{"formula": "the gas-phase dissociation SFBr → SF + Br", "xc": "B2GP-PLYP-D3(BJ)//ωB97X-D3(BJ)", "remark": "not checked against measurements", "bond cleavage energy at 0 K [eV]": 2.19}
{"formula": "amorphous Mo80O20", "case": "melt-quenched", "xc": "r2SCAN on PBEsol geometries", "remark": "a learned potential made the glass", "rough Mo-derived fraction of the atom-projected DOS at the Fermi level [%]": 97, "rough O-derived fraction of the atom-projected DOS at the Fermi level [%]": 3}
{"formula": "planar-constrained hexagonal h-GaN with 4.17% of the cations replaced by Zn and 2.08% by Ta", "case": "stress-free, Ga45Zn2TaN48 SQS supercell, one configuration", "xc": "HSE06 on r2SCAN+rVV10 geometries", "remark": "not checked against measurements", "E − Ewz [meV per formula unit]": 443.7}
{"formula": "4H-CSi", "sg": "P6_3mc, no. 186", "case": "O incorporated on the C sublattice (O_{C}), 4H, C(h) site, q = 0, O off-center, orientational average", "xc": "r2SCAN + T-matrix and Boltzmann transport", "remark": "this method missed its lab check; rough, as it's largely extrapolated to long waves; rough, as a distortion around the defect is nearly unstable", "κ_lat(300 K) at a defect concentration of 1×10²¹ cm⁻³ [W/mK]": 30.0}
{"formula": "wurtzite OZn", "sg": "P6_3mc, no. 186", "case": "Cd incorporated on the Zn sublattice (Cd_{Zn}), charge 0, atom: Zn with 4 O at 1.97 to 1.99 Å, 5.2 Å from the defect", "xc": "r2SCAN meta-GGA", "Zn Bader charge q (ground state) [e]": 1.27, "change in Zn Bader charge relative to the perfect crystal [e]": 0.00}
{"formula": "native oxide of Co metal (wurtzite CoO(0001) model, 5.7 bridging OH groups per nm²)", "case": "reaction pyridine → C5H4N* + H* (by C-H scission), 1.40 nm² supercell", "xc": "optB88-vdW//r2SCAN+rVV10", "remark": "not checked against measurements; other bonds change too; this method nearly closes the oxide's gap", "final-state energy with products adsorbed, relative to reactants at infinite separation [eV]": -0.92}
{"formula": "amorphous In-Zn mixed oxide with a molar In-to-Zn ratio of 5:1", "case": "O atom (bonded to 4 In; 2.75 Å from the defect) at interstitial H (charge -1; as H on metal; nearest metals In at 1.8 Å, In at 2.6 Å, In at 2.7 Å, In at 3.0 Å and In at 3.1 Å)", "xc": "HSE06 on r2SCAN geometries", "remark": "such values missed their lab check; a learned potential made the glass; usually not the lowest form at this charge", "¹⁷O C_Q [MHz]": 3.92}
{"formula": "the gas-phase ligand exchange RhCl(PF3)2 + Al(CH3)3 → Rh(CH3)(PF3)2 + Al(CH3)2Cl", "xc": "PBE0-D3(BJ)//ωB97X-D3(BJ)", "remark": "not checked against measurements", "heat of reaction ΔH at 298 K [kJ mol⁻¹]": -41.6}
{"formula": "Ir(CH2CHCH2)(CH2CCH2)_ads on iridium (211)", "xc": "rev-vdW-DF2", "shortest Ir(adsorbate)–Ir(surface) bond length [Å]": 2.65, "shortest C-Ir distance (adsorbate C, surface Ir) [Å]": 2.01, "carbon–hydrogen bond length in the adsorbate [Å]": 1.16, "maximum Ir-C bond length within the adsorbate [Å]": 2.22, "longest C–C bond in the adsorbed species [Å]": 1.49}
{"formula": "neon–rhenium neutral-atom pair in isolation", "case": "lowest-lying state found, unrestricted orbitals", "xc": "scalar-relativistic PBE0", "remark": "unlike r2SCAN's", "number of unpaired electrons (nα − nβ) at r = 1.2 Å": 1, "number of unpaired electrons (nα − nβ) at r = 1.6 Å": 5}
{"formula": "otherwise H-covered Si(001)-2×1", "case": "reaction GeH3Cl(g) → GeH3* + Cl* (dissociative adsorption) at the two atoms of one dimer (bare Si and bare Si), 2.36 nm² cell", "xc": "transition-state theory on r2SCAN+rVV10", "remark": "this method missed its lab check on barriers", "log10 of the pseudo-first-order rate constant (s⁻¹) for reaction of a free site with the gas at 1 Torr and 400 °C": 4.5, "log10 of the pseudo-first-order rate constant (s⁻¹) for reaction of a free site with the gas at 1 Torr and 600 °C": 4.0, "log10 of the pseudo-first-order rate constant (s⁻¹) for reaction of a free site with the gas at 1 Torr and 800 °C": 3.7, "log10 of the pseudo-first-order rate constant (s⁻¹) for reaction of a free site with the gas at 1 Torr and 1000 °C": 3.5, "log10(kf/s⁻¹) at 400 °C starting from the adsorbed pre-reaction complex": 11.6, "log10(kf/s⁻¹) at 600 °C starting from the adsorbed pre-reaction complex": 11.8}
{"formula": "gaseous CoCl2(PMe3)", "xc": "ωB97M-V//PBE0-D3(BJ)", "remark": "a ground state's spin is unsure", "multiplicity of the most stable spin state": 4}